Computed values

CCSD(T)//ωB97X-D3(BJ) gives the gas-phase dissociative ionization e⁻ + SnH3(SiMe3) → SnH2(SiMe3) + H⁺ + 2 e⁻ (remark: not checked against measurements) a thermochemical threshold energy at 0 K of 16.72 eV.
B2GP-PLYP-D3(BJ)//ωB97X-D3(BJ) gives the gas-phase dissociative electron attachment e⁻ + Sn(allyl)Cl3 → Sn(allyl)Cl2⁻ + Cl (remark: not checked against measurements) a thermochemical threshold energy at 0 K of 0.34 eV.
PBE0-D3(BJ)//ωB97X-D3(BJ) predicts that the gas-phase dissociative electron attachment e⁻ + MoCl4(NEt2) → MoCl4⁻ + NEt2 (remark: not checked against measurements) has a thermochemical threshold energy at 0 K of -0.89 eV.
r2SCAN-D4//ωB97X-D3(BJ) gives the gas-phase ion-pair formation e⁻ + Zr(CF3)(OMe)3 → Zr(OMe)3⁺ + CF3⁻ + e⁻ (remark: not checked against measurements) a thermochemical threshold energy at 0 K of 7.39 eV.
B2GP-PLYP-D3(BJ)//ωB97X-D3(BJ) gives the gas-phase dissociative electron attachment e⁻ + ZrCl4(NMe3) → ZrCl3(NMe3)⁻ + Cl (remark: not checked against measurements; a ground state's spin is unsure) a thermochemical threshold energy at 0 K of 4.27 eV.
B2GP-PLYP-D3(BJ)//ωB97X-D3(BJ) predicts that the reaction IrH$_2$Cl(g) + e⁻ → IrHCl⁻(g) + H(g) (remark: not checked against measurements; includes a large, rough spin-orbit shift) has a thermochemical threshold energy at 0 K of 0.38 eV.
PBE0-D3(BJ)//ωB97X-D3(BJ) gives the gas-phase dissociative electron attachment e⁻ + AlH2(OiPr) → AlH2 + OiPr⁻ (remark: not checked against measurements) a thermochemical threshold energy at 0 K of 3.10 eV.
PBE0-D3(BJ)//ωB97X-D3(BJ) gives the gas-phase dissociative electron attachment e⁻ + WCpH2 → WCpH⁻ + H (remark: not checked against measurements; a ground state's spin is unsure) a thermochemical threshold energy at 0 K of 2.25 eV.